| Crystal | Case | Method | Remark | Initial-state ΔBE(O 1s) vs. the O mean in the defect-free film [eV] | Initial-state O 1s core-level binding energy shift relative to the same atom in the defect-free structure [eV] |
|---|---|---|---|---|---|
| a-InGaZnO4 | O atom (bonded to 2 Ga and 1 Zn; 3.82 Å from the defect) at an O vacancy (charge +2; the missing O was bonded to 1 In, 1 Ga and 2 Zn; nearest metals Zn at 2.2 Å, Zn at 2.4 Å, In at 2.4 Å, Ga at 3.0 Å and In at 3.6 Å) | r2SCAN meta-GGA | not checked against measurements; a learned potential made the glass; includes a lasting rearrangement of the glass; without the cell's charged background, about 0.2 eV higher per unit of positive charge; with the core hole its sign may differ | -0.01 | -0.20 |